First-principles data

Within r2SCAN ΔSCF on r2SCAN+rVV10 geometries, a surface Mo atom (bonded to 10 Mo, and to Hf of the adsorbate; level with the adsorbate-free surface's top heavy atom) beside the adsorbed product of the step Hf(NMe2)4 → Hf(NMe2)3* + NMe2* on bare Mo(110) surface (coverage 0.89 per nm²) (remark: its lab check passed, but had no case like this; the product may have lower forms) is found to have a Mo 3d5/2 binding energy (referenced to the Fermi level, calibrated to one measured line) of 227.52 eV, a Mo 3d5/2 binding energy shift relative to the substrate peak of -0.38 eV, a Mo 3d5/2 BE shift from the substrate line (initial-state part only) of -0.36 eV and a final-state contribution to the Mo 3d5/2 core-level shift relative to the substrate peak of -0.02 eV.